DFT-PBE run on InScAl2O6 (P21/c), biaxially strained by +1% in the (001) plane (remark: without LO-TO splitting) finished: top zone-centre optical mode = 762 cm⁻¹
PET-OMat-S+D3(BJ) (machine-learned potential) run on Bi2Se3 (Pnma), (010) plane strained biaxially by -4.5%, remaining dimensions unchanged finished: E_strain = 38.59 meV/atom, average in-plane stress (tensile positive) = -5.705 GPa
rev-vdW-DF2 run on Cu2PbSnSe5 (P3m1) finished: E_form = -0.2 eV atom⁻¹
revPBE run on Cu4In3GaO8 (P-3m1), biaxially strained by +1.5% in the (0001) plane finished: calculated smallest direct gap = 0.774 eV
DFT (r2SCAN) run on Bi3AsSe3 (R3m), with the lattice vectors of Tl3AsSe3 finished: calculated smallest direct gap = 1.058 eV
DFT-PBE run on BaSrTi2O6 (P4/mmm), P4/mmm-ordered, unlike-pair fraction 67% finished: calculated density = 5.455 g cm⁻³, mean distance to the closest neighbouring atom = 2.157 Å
vdW-DF-cx run on CaTi3O6 (P4/mmm), with the lattice vectors of BaTi3O6 finished: electronic density of states near the Fermi level (within about 0.2 eV) = 0.409 states/eV per atom, spin polarization near the Fermi level = 74.38 %, maximum atom-resolved spin moment = 1.655 μ_B
DFT-PBEsol run on LiCo2GaO4 (C2/m), +2% biaxial strain in the (001) plane finished: atomic volume = 10 Å³/atom
TPSS run on NiSb (P63/mmc), input structure: wurtzite (B4) finished: electronic density of states near the Fermi level (within about 0.2 eV) = 0.702 states/eV per atom, structural energy difference relative to the P63/mmc form = 394.1 meV/atom
EAM (force field) run on Ti2CuAl (Pmmm), [001]–[100] shear strain: +1.5% (remark: doubtful: it relaxed to a cell whose proportions differ from the given one's by over 8%) finished: E_strain = 0.242 meV/atom, σ_shear = 0.320 GPa
DFT-PBEsol run on Si3Ge5 (P-43m) finished: atomic volume = 22 Å³/atom
DFT-PBEsol run on YSc2AlN4 (C2), -0.75% biaxial strain in the (100) plane finished: distance from Sc to its farthest first-shell neighbor = 2.311 Å, out-of-plane strain normal to (100) = 0.353 %